DFT results

* LiInTe₂ (P3̄m1, no. 164): MACE-MPA-0 (machine-learned potential) (remark: without LO-TO splitting) maximum zone-center phonon frequency (no LO-TO splitting) 184 cm⁻¹
* B₂PAs (P4̄m2, no. 115), -0.75% biaxial strain in the (100) plane: GGA-PBEsol (remark: without LO-TO splitting) maximum zone-center phonon frequency (no LO-TO splitting) 771 cm⁻¹
* Au2Ga2Te3Se (C2): GGA-PBEsol (remark: without LO-TO splitting) maximum zone-center phonon frequency (no LO-TO splitting) 213 cm⁻¹
* CdMg3ZnS2Te3 (Cm), -2.4% biaxial strain in the (001) plane, other dimensions held: GGA-PBEsol (remark: without LO-TO splitting) maximum zone-center phonon frequency (no LO-TO splitting) 369 cm⁻¹
* HfAuCu₄ (F4̄3m, no. 216): MACE-MPA-0 (machine-learned potential) (remark: without LO-TO splitting) maximum zone-center phonon frequency (no LO-TO splitting) 301 cm⁻¹
* Hf2TaNbGe2 (P-4m2): PET-MAD-S 1.6 (machine-learned potential) (remark: without LO-TO splitting) maximum zone-center phonon frequency (no LO-TO splitting) 250 cm⁻¹
* TiRhAs (F4̄3m, no. 216): DFT-LDA (remark: without LO-TO splitting) maximum zone-center phonon frequency (no LO-TO splitting) 265 cm⁻¹
* ZnIn3AsTe4 (P1), on the lattice of ZnIn3AsSe4: r2SCAN meta-GGA (remark: without LO-TO splitting) maximum zone-center phonon frequency (no LO-TO splitting) 264 cm⁻¹